Rb3Cu2CoF9 (space group Cm) by HSE06 hybrid DFT → calculated bandgap 3.0 eV